Na4HgP2 (R-3m), neutral P interstitial, 28-atom cell, from the pure elements / DFT (LDA) (remark: doubtful: it includes the strain energy of another functional's geometry) / defect formation energy 1.07 eV